beta-Ga₂O₃, substitutional Ca on the Ga site (Ca_Ga), charge +1, spin 1, on the Ga site with 6 O at a mean 2.00 Å, about C1 symmetry, nucleus: Ca with 6 O at 2.16 to 2.31 Å, part of the defect, 2.31 Å from the atom with the most spin by r2SCAN on HSE06 geometries -> C_Q(⁴³Ca) -3.18 MHz, site spin magnetisation (Voronoi-cell integration) -0.004 electrons
gas-phase reaction SiCl(CH₃)₃ + CH₃CH₂OH → SiCl(CH₃)₂(OCH₂CH₃) + CH₄ by ωB97X-D3(BJ) -> newly formed Si–O bond distance in product 1 1.64 Å, Si–O Mayer bond order in the first product (new bond) 1.20, Hirshfeld partial charge on the Si atom of the first product 0.43 e, newly formed H–C bond distance in product 2 1.10 Å, Mayer bond order between the newly bonded H and C atoms in the second product 1.00
Si-Ge hydrolysis step in acidic wet etching of SiGe (modeled by the SiH₂(OH)-GeH₃ cluster) with aqueous H₃O⁺, explicit solvation by 3 extra waters, 1 molar etchant, direct channel, not via an adduct by DLPNO-CCSD(T)/CBS//B3LYP-D4 plus ωB97M-V/SMD solvation (remark: this method missed its lab check; probably too high, as the hydronium must stay beside the bond; ωB97M-V's barriers for Ge and SiGe are far above those from measured etch rates) -> free energy of activation ΔG_act (25 °C, max. rise from reactants or any prior minimum) 140.4 kJ/mol, decadic logarithm of the Eyring–Polanyi rate per bond in s⁻¹ at 25 °C with etchant at 1 mol dm⁻³ -11.8
Al(C2H5)(acac) adsorbed on Al/Ru-terminated RuAl(110), acac: acetylacetonate by rev-vdW-DF2 -> total net Bader charge summed over the adsorbate atoms -0.52 e, ΔΦ upon adsorption (1 adsorbate per 1.77 nm²) -0.52 eV, highest-frequency harmonic mode of the adsorbate 3048 cm-1
TiTaN₂ (I4₁/amd), substitutional Mg on the Ta site (Mg_Ta), ordered alloy by RPBE on r2SCAN geometries (remark: not checked against measurements) -> dissolution energy of Mg with elemental bulk Mg and Ta as reference states -0.67 eV
C (Fd3̄m), cleavage on the (310) plane by DFT (r2SCAN) (remark: this method missed its lab check; leaves out plastic flow and lattice trapping) -> minimum Griffith mode-I fracture toughness over crack-front directions 3.72 MPa m^0.5, Griffith fracture toughness K_Ic (max. over crack front orientations) 3.76 MPa m^0.5
aqueous conversion of [Ag(C2O4)2]³⁻ (roughly T-shaped, singlet, ligand bound by 3 carboxyl O) to [Ag(C2O4)2]³⁻ (tetrahedral, singlet, ligand bound by 4 carboxyl O), ligand, in any protonation state: oxalate by ωB97M-V/SMD//B3LYP-D4 with no outer waters (remark: not checked against measurements) -> standard Gibbs energy change at 25 °C -2.5 kJ/mol
amorphous indium zinc oxide with an atomic In:Zn ratio of 5:1, O atom (neighbours In at 2.11 Å (which has 5 O), In at 2.12 Å (6 O), In at 2.13 Å (4 O); 2.41 Å from the defect) at an O vacancy (charge +2; the missing O was bonded to 4 In; nearest metals In at 2.4 Å, In at 2.4 Å, In at 2.6 Å, In at 2.7 Å and In at 3.6 Å), spectral broadening 1 eV, measured ZnO peak used as the energy calibration standard by r2SCAN with half a core hole (remark: not checked against measurements; a learned potential made the glass) -> O K-edge σ_abs at peak 1 of 4 0.84 Mb, O K-edge XAS intensity at the top of peak 2 of 4 (as a cross section) 0.95 Mb, O K-edge XANES peak cross-section (peak 3 of 4) 0.58 Mb, oxygen K-edge X-ray absorption cross section at peak 4 of 4 0.44 Mb
amorphous phase of In-Ga-Zn-O with 2:3:1 cation stoichiometry, O atom (bonded to 1 In and 2 Ga at 1.85 to 2.22 Å), pristine structure from quench run 8 by HSE06 on r2SCAN geometries (remark: such values missed their lab check; a learned potential made the glass) -> ¹⁷O QCC (C_Q) 4.79 MHz
ordered In₀.₂₅Al₀.₇₅P (P4̄3m), substitutional Ce on the In site (Ce_In), ordered alloy, elemental reference states for all atomic chemical potentials by r2SCAN with HSE06 band edges (remark: not checked against measurements) -> midgap formation energy -0.17 eV, favoured charge state with the Fermi energy at the middle of the band gap 0.00 e
layered hexagonal (held flat) AlN with Mg on 25% of the cation sites and Zr on 25% of the cation sites, with the dopants filling adjacent basal planes in turn, unstrained Al₂₄Mg₁₂Zr₁₂N₄₈ supercell by r2SCAN+rVV10 (remark: the same calculation in HSE06 missed its lab check) -> calculated band gap (counting any defect levels) 2.14 eV
abstraction reaction ZrF₄ + GeH₃ → ZrF₃ + GeH₃F in the gas phase by ωB97M-V//ωB97X-D3(BJ) (remark: this method missed its lab check on activation energies; the saddle lies below the separated products) -> enthalpy of the doublet transition state relative to the separated reactants at 298 K 82.8 kJ/mol